Formula	Case	Method	On-site force constant of In (in any direction) [eV/Å²]
zincblende gallium antimonide	In(Ga), neutral	hybrid DFT (HSE06)	8.3